First-principles data

r²SCAN, harmonic run on Sr2PF (Pmmn) finished: lowest Γ-point optical phonon frequency (r2SCAN, negative if imaginary) = 61 cm^-1, highest Γ-point phonon frequency without LO-TO splitting (r2SCAN) = 295 cm^-1, lowest cell-doubling phonon frequency (r2SCAN, negative if imaginary) = 36 cm^-1, r²SCAN minimum phonon frequency (negative if imaginary, otherwise set to 0) = 0 cm^-1, max. phonon freq. (r2SCAN) = 317 cm^-1, phonon DOS centroid (r2SCAN) = 166 cm^-1